Calculated properties

r²SCAN run on Ta4CoP (I422, No. 97) finished: lattice constant a = 6.112 Å, lattice constant c = 4.930 Å, density = 14.67 g/cm³, mean distance to the nearest neighbour = 2.558 Å
r²SCAN run on Mg3Zn2Se5 (I-4m2, No. 119), uniaxial strain ε = +2% along [110] finished: lattice constant a = 4.139 Å, lattice constant c = 29.10 Å, density = 3.988 g/cm³, mean distance to the nearest neighbour = 2.522 Å, shortest distance from Se to its first shell of neighbours = 2.477 Å, longest distance from Se to its first shell of neighbours = 2.567 Å
r²SCAN run on MgLaPt2Al2 (P-3m1, No. 164) finished: lattice constant a = 4.386 Å, lattice constant c = 7.129 Å, density = 8.491 g/cm³, mean distance to the nearest neighbour = 2.714 Å
r²SCAN run on Cs2HgClBr3 (Immm, No. 71) finished: lattice constant a = 5.522 Å, lattice constant b = 5.614 Å, lattice constant c = 17.55 Å, density = 4.526 g/cm³, mean distance to the nearest neighbour = 3.011 Å, shortest distance from Cl to its first shell of neighbours = 2.761 Å